Computed values

compound, theory, remark, hole barrier from the first layer into the second [eV]
AlN/In0.1875Al0.8125N on GaN(0001), HSE06+SOC, this method failed a lab check: barrier for holes, -0.321
β-In0.5Ga1.5O3/β-Al0.5In0.5GaO3 on β-In0.5Ga1.5O3(−201), a dielectric-dependent hybrid+SOC, this method failed a lab check: barrier for holes, -0.0949